DFT results

Q: What does r²SCAN+rVV10 give for the (110) surface of KNaMg2H2F4 [Immm]?
A: The surface energy is 0.8 J/m².

Task: estimate the DFT-r2SCAN result for the hexagonal Re3RuY2 (0001) surface [P63/mmc].
Answer: surface energy 2.0 J/m²

Q: What does DFT-r2SCAN give for the trigonal Al3Mg (10-12) surface [P3m1]?
A: The surface energy is 0.8 J/m².

Task: estimate the DFT-r2SCAN result for the (01-12) surface of Y2InBi3 [P-3m1].
Answer: surface energy 0.4 J/m²

Task: estimate the DFT-r2SCAN result for the monoclinic B4IrOs2RhSr (10-1) surface [P2].
Answer: surface energy 1.8 J/m²

Task: estimate the DFT-r2SCAN result for the monoclinic AlGa2O4 (10-1) surface [C2/m].
Answer: surface energy 1.0 J/m²

Q: What does DFT-r2SCAN give for the orthorhombic B4CaMn (021) surface [Pbam]?
A: The surface energy is 2.1 J/m².

Q: What does r²SCAN+rVV10 give for the orthorhombic Ag2MgTe2 (100) surface [Fdd2]?
A: The surface energy is 0.3 J/m².

Q: What does DFT-r2SCAN give for the tetragonal C2LiN7Na4 (213) surface [I4/mmm]?
A: The surface energy is 0.6 J/m².

Q: What does DFT-r2SCAN give for the orthorhombic Cu3Gd2Mn2Ni5 (112) surface [Cmcm]?
A: The surface energy is 1.8 J/m².

Task: estimate the DFT-r2SCAN result for the (001) surface of Tc2GaAlSi2 [C2] (remark: may be polar).
Answer: surface energy 2.0 J/m²

Q: What does r²SCAN+rVV10 give for the triclinic F11Ga3N2O2 (001) surface [P-1]?
A: The surface energy is 0.1 J/m².